Crystal; System; Theory; Remark; log10 k_des(200 °C) in s⁻¹; log10 k_des(300 °C) in s⁻¹; log10 k_des(400 °C) in s⁻¹
CH3CH(CH3)CH3 adsorbed on Al/Co-terminated CoAl(110); -; detailed balance with unit sticking on rev-vdW-DF2; this method missed its lab check on binding energies; 10.8; 11.6; 12.1
C2H4/Mo(110); -; detailed balance with unit sticking on RPBE//rev-vdW-DF2; the same calculation in rev-vdW-DF2 missed its lab check on binding energies; 6.8; 8.5; 9.7
SiCl3I on the mixed cobalt/silicon-terminated CoSi (100) surface; -; detailed balance with unit sticking on optB88-vdW//rev-vdW-DF2; the same calculation in rev-vdW-DF2 missed its lab check on binding energies; 6.0; 7.8; 9.0
Ru(acac)2(CO)2 adsorbed on Al-terminated RuAl(100); acac: acetylacetonate; detailed balance with unit sticking on optB88-vdW//rev-vdW-DF2; the same calculation in rev-vdW-DF2 missed its lab check on binding energies; -23.4; -15.4; -9.8
AlBr2Cl on Al-terminated Al3Ta(110); -; detailed balance with unit sticking on RPBE//rev-vdW-DF2; the same calculation in rev-vdW-DF2 missed its lab check on binding energies; 2.3; 4.9; 6.6
Al(N(CH3)2)I2 adsorbed on Al/Sc-terminated Al3Sc(111); -; detailed balance with unit sticking on RPBE//rev-vdW-DF2; the same calculation in rev-vdW-DF2 missed its lab check on binding energies; 8.4; 10.0; 11.1
MoOBr3 adsorbed on tetragonal MoSi2(110) with mixed Mo/Si termination; -; detailed balance with unit sticking on RPBE//rev-vdW-DF2; the same calculation in rev-vdW-DF2 missed its lab check on binding energies; -11.6; -6.2; -2.5
CH3CH(CH3)NH2/Rh(111); -; detailed balance with unit sticking on r2SCAN+rVV10//rev-vdW-DF2; "the same calculation in rev-vdW-DF2 missed its lab check on binding energies; the slab's lower magnetic state isn't used"; 0.4; 3.2; 5.2